Q: What does r2SCAN give for Ir1 Zn1 [#187]?
A: The density is 15.46 g/cm³, the energy above competing phases is 20 meV/atom, the cohesive energy is 4.52 eV/atom and the states at Fermi level is 0.37 per eV per atom.